DFT-r2SCAN predicts that Li2PdO3 (space group C2/m, No. 12) has a formation energy of -1.45 eV/atom.
r²SCAN+rVV10 gives NaCaBiSe3 (space group Cm) a formation energy of -1.33 eV/atom.
r²SCAN+rVV10 predicts that KIr2As2 (space group I4/mmm) has a formation energy of -0.51 eV/atom.
DFT-r2SCAN gives SrEuTi2O5 (space group P4/mmm, No. 123) a formation energy of -3.21 eV/atom.
DFT-r2SCAN gives ScNb2B4C (space group R-3m, No. 166) a formation energy of -0.84 eV/atom.
Measurements on GeSe (Pnma) find a formation enthalpy of -50.3 kJ/mol (298.15 K). r²SCAN+rVV10 gives α-germanium selenide a formation energy of -0.21 eV/atom.
r²SCAN+rVV10 predicts that LiGaPo2 (space group P-4m2, No. 115) has a formation energy of -0.46 eV/atom.
DFT-r2SCAN gives NiBe2Zn (space group Fm-3m, No. 225) a formation energy of -0.19 eV/atom.
DFT-r2SCAN predicts that BiHB2O5 (space group P1, No. 1) has a formation energy of -1.96 eV/atom.
Experimentally, WO2Cl2 (phase not stated) has a formation enthalpy of -186.5 kcal/mol (298 K). r²SCAN+D4 gives tungsten dichloride dioxide (space group Fmm2, No. 42) a formation energy of -1.81 eV/atom.
DFT-r2SCAN predicts that CsTmS2 (space group P6_3/mmc, No. 194) has a formation energy of -2.14 eV/atom.
When AlO(OH) (boehmite, Cmcm) is measured, the formation enthalpy is -985.3 kJ/mol (298 K). DFT-r2SCAN predicts that AlO(OH) (space group Pmn21) has a formation energy of -2.47 eV/atom.
In experiments on ZnWO4 (P2/c), the formation enthalpy is -293 kcal/mol (298 K). r²SCAN+rVV10 predicts that monoclinic zinc tungstate has a formation energy of -2.18 eV/atom.
HSE06+D3 gives Na3SF (space group Pm-3m, No. 221) a formation energy of -1.90 eV/atom.
r²SCAN+rVV10 gives CsPdBr3 (space group Immm) a formation energy of -1.01 eV/atom.
DFT-r2SCAN predicts that LiNi3O4 (space group Pm-3m, No. 221) has a formation energy of -1.29 eV/atom.